Simulation summary

According to r2SCAN, ordered Ba0.5Sr0.5PtSb3 in Amm2 (remark: doubtful: it includes the strain energy of another functional's geometry) has an excess enthalpy over a mechanical mixture of I4mm BaPtSb3 and I4mm SrPtSb3 of 2.338 meV/atom.